Calculated properties

beta-gallium sesquioxide [C2/m], Sc at the Ga position (Sc$_\text{Ga}$), 1 × 10²⁰ charge-neutral defects per cm³ on octahedral gallium sites by r²SCAN + T-matrix and Boltzmann transport (remark: this method missed its lab check) -> mean phonon-defect scattering rate τ⁻¹ at 1.5 THz from the mass perturbation V$_M$ alone 0.051 ns⁻¹, mean phonon-defect scattering rate τ⁻¹ at 2 THz from the mass perturbation V$_M$ alone 0.18 ns⁻¹, mean phonon-defect scattering rate τ⁻¹ at 3 THz from the mass perturbation V$_M$ alone 0.84 ns⁻¹, mean phonon-defect scattering rate τ⁻¹ at 4 THz from the mass perturbation V$_M$ alone 5.8 ns⁻¹, mean phonon-defect scattering rate τ⁻¹ at 6 THz from the mass perturbation V$_M$ alone 15 ns⁻¹
zincblende gallium monoarsenide, Ta at the Ga position (Ta$_\text{Ga}$), neutral charge state, spin moment 2 μ$_B$, defect density 1×10²⁰ cm⁻³ by r²SCAN + T-matrix and Boltzmann transport (remark: this method missed its lab check; leaves out scattering by the defect's spin or reorientation) -> mean phonon-defect scattering rate τ⁻¹ at 0.5 THz from the mass perturbation V$_M$ alone 0.030 ns⁻¹, mean phonon-defect scattering rate τ⁻¹ at 1 THz from the mass perturbation V$_M$ alone 0.80 ns⁻¹, mean phonon-defect scattering rate τ⁻¹ at 1.5 THz from the mass perturbation V$_M$ alone 15 ns⁻¹, mean phonon-defect scattering rate τ⁻¹ at 2 THz from the mass perturbation V$_M$ alone 60 ns⁻¹, mean phonon-defect scattering rate τ⁻¹ at 3 THz from the mass perturbation V$_M$ alone 22 ns⁻¹, mean phonon-defect scattering rate τ⁻¹ at 4 THz from the mass perturbation V$_M$ alone 7.7 ns⁻¹
3C-carborundum [F$\bar{4}$3m], Li at the C position (Li$_\text{C}$), q = +3, Li relaxed off-site to a vacancy–interstitial-like geometry, no electron–phonon scattering, defect density 1e20 cm⁻³ by PBEsol (partly with r²SCAN force constants) + T-matrix and Boltzmann transport (remark: the same calculation in r2SCAN missed its lab check on dopants that give free carriers; from a small supercell, whose images affect the defect strongly) -> mean phonon-defect scattering rate τ⁻¹ at 2 THz from the mass perturbation V$_M$ alone 0.0024 ns⁻¹, mean phonon-defect scattering rate τ⁻¹ at 3 THz from the mass perturbation V$_M$ alone 0.012 ns⁻¹, mean phonon-defect scattering rate τ⁻¹ at 4 THz from the mass perturbation V$_M$ alone 0.041 ns⁻¹, mean phonon-defect scattering rate τ⁻¹ at 6 THz from the mass perturbation V$_M$ alone 0.23 ns⁻¹, mean phonon-defect scattering rate τ⁻¹ at 8 THz from the mass perturbation V$_M$ alone 0.99 ns⁻¹, mean phonon-defect scattering rate τ⁻¹ at 12 THz from the mass perturbation V$_M$ alone 1.2 ns⁻¹
C [Fd-3m], O on C's site, charge +2, no free-carrier scattering, 1e20 defects/cm³ by HSE06 (partly with r²SCAN force constants) + T-matrix and Boltzmann transport (remark: the same calculation in r2SCAN missed its lab check on dopants that give free carriers; from a small supercell, whose images affect the defect strongly) -> mean phonon-defect scattering rate τ⁻¹ at 4 THz from the mass perturbation V$_M$ alone 0.0045 ns⁻¹, mean phonon-defect scattering rate τ⁻¹ at 6 THz from the mass perturbation V$_M$ alone 0.024 ns⁻¹, mean phonon-defect scattering rate τ⁻¹ at 8 THz from the mass perturbation V$_M$ alone 0.085 ns⁻¹, mean phonon-defect scattering rate τ⁻¹ at 12 THz from the mass perturbation V$_M$ alone 0.60 ns⁻¹, mean phonon-defect scattering rate τ⁻¹ at 16 THz from the mass perturbation V$_M$ alone 3.7 ns⁻¹, mean phonon-defect scattering rate τ⁻¹ at 24 THz from the mass perturbation V$_M$ alone 10 ns⁻¹
alpha-beryllium monoxide, P at the Be position (P$_\text{Be}$), [defect] = 1×10²⁰ cm⁻³, q = +3, ignoring scattering from mobile carriers by HSE06 (partly with r²SCAN force constants) + T-matrix and Boltzmann transport (remark: the same calculation in r2SCAN missed its lab check on dopants that give free carriers; from a small supercell, whose images affect the defect strongly; the force constants are rough) -> mean phonon-defect scattering rate τ⁻¹ at 3 THz from the mass perturbation V$_M$ alone 0.33 ns⁻¹, mean phonon-defect scattering rate τ⁻¹ at 4 THz from the mass perturbation V$_M$ alone 1.2 ns⁻¹, mean phonon-defect scattering rate τ⁻¹ at 6 THz from the mass perturbation V$_M$ alone 11 ns⁻¹, mean phonon-defect scattering rate τ⁻¹ at 8 THz from the mass perturbation V$_M$ alone 82 ns⁻¹, mean phonon-defect scattering rate τ⁻¹ at 12 THz from the mass perturbation V$_M$ alone 53 ns⁻¹, mean phonon-defect scattering rate τ⁻¹ at 16 THz from the mass perturbation V$_M$ alone 77 ns⁻¹
α-aluminum(III) oxide, Ba at the Al position (Ba$_\text{Al}$), off-centre Ba configuration, q = -1, n$_{def}$ = 1 × 10^20 cm^-3, phonon–electron scattering omitted by PBEsol (partly with r²SCAN force constants) + T-matrix and Boltzmann transport (remark: the same calculation in r2SCAN missed its lab check on dopants that give free carriers) -> mean phonon-defect scattering rate τ⁻¹ at 2 THz from the mass perturbation V$_M$ alone 2.0 ns⁻¹, mean phonon-defect scattering rate τ⁻¹ at 3 THz from the mass perturbation V$_M$ alone 22 ns⁻¹, mean phonon-defect scattering rate τ⁻¹ at 4 THz from the mass perturbation V$_M$ alone 260 ns⁻¹, mean phonon-defect scattering rate τ⁻¹ at 6 THz from the mass perturbation V$_M$ alone 100 ns⁻¹, mean phonon-defect scattering rate τ⁻¹ at 8 THz from the mass perturbation V$_M$ alone 70 ns⁻¹, mean phonon-defect scattering rate τ⁻¹ at 12 THz from the mass perturbation V$_M$ alone 39 ns⁻¹
rhombohedral IGZO (ZnInGaO$_4$) [R3m], As at the Ga position (As$_\text{Ga}$), ordered host, 1×10²⁰ defects per cm³ in charge state +2, excluding free-carrier scattering by HSE06 (partly with r²SCAN force constants) + T-matrix and Boltzmann transport (remark: the same calculation in r2SCAN missed its lab check on dopants that give free carriers; the real, disordered material conducts heat much less well) -> mean phonon-defect scattering rate τ⁻¹ at 0.5 THz from the mass perturbation V$_M$ alone 3e-05 ns⁻¹, mean phonon-defect scattering rate τ⁻¹ at 1 THz from the mass perturbation V$_M$ alone 0.00047 ns⁻¹, mean phonon-defect scattering rate τ⁻¹ at 1.5 THz from the mass perturbation V$_M$ alone 0.0025 ns⁻¹, mean phonon-defect scattering rate τ⁻¹ at 2 THz from the mass perturbation V$_M$ alone 0.0077 ns⁻¹, mean phonon-defect scattering rate τ⁻¹ at 3 THz from the mass perturbation V$_M$ alone 0.013 ns⁻¹, mean phonon-defect scattering rate τ⁻¹ at 4 THz from the mass perturbation V$_M$ alone 0.13 ns⁻¹
cubic boron monoarsenide [F$\bar{4}$3m], Ru at the B position (Ru$_\text{B}$), [defect] = 1×10²⁰ cm⁻³, q = +1, ignoring scattering from mobile carriers by PBEsol (partly with r²SCAN force constants) + T-matrix and Boltzmann transport (remark: the same calculation in r2SCAN missed its lab check on dopants that give free carriers; from a small supercell, whose images affect the defect strongly) -> mean phonon-defect scattering rate τ⁻¹ at 1.5 THz from the mass perturbation V$_M$ alone 0.45 ns⁻¹, mean phonon-defect scattering rate τ⁻¹ at 2 THz from the mass perturbation V$_M$ alone 1.8 ns⁻¹, mean phonon-defect scattering rate τ⁻¹ at 3 THz from the mass perturbation V$_M$ alone 24 ns⁻¹, mean phonon-defect scattering rate τ⁻¹ at 4 THz from the mass perturbation V$_M$ alone 88 ns⁻¹, mean phonon-defect scattering rate τ⁻¹ at 6 THz from the mass perturbation V$_M$ alone 27 ns⁻¹, mean phonon-defect scattering rate τ⁻¹ at 8 THz from the mass perturbation V$_M$ alone 29 ns⁻¹